First-principles data

Calculations on cubic BaMoO₃ with r²SCAN+DMFT at 600 K yield a magnetic ions' share of the states at the poorer edge of the gap by DMFT, taken as 0 if there is no gap or a wide band sets it of 0.00 %.